DFT results

We ran DFT (PBE) on Nb4PBr (110) (P4mm, #99) (film thickness 9.5 Å) and found that its nearest-neighbor distance averaged over all atoms is 2.597 angstrom, its slab thickness between the outermost nuclei is 8.481 angstrom and its minimum atomic pair distance r_min is 2.423 angstrom.
We ran r2SCAN+rVV10 on a two-dimensional structure of lead bromide (PbBr2) (P3m1, #156) (thickness of 2 layers) and found that its nearest-neighbor distance averaged over all atoms is 3.042 angstrom, its thickness t measured between outermost atomic centres is 9.695 angstrom and its average interlayer spacing is 6.330 angstrom.
When ordered CoAl0.5Ga0.5 (P4/mmm, #123) is calculated with DFT (LDA), the V/N is 11 A^3/atom.
When β-tin nitride is calculated with PET-OMat-S (machine-learned potential) (remark: without LO-TO splitting), the maximum zone-center phonon frequency (no LO-TO splitting) is 734 1/cm.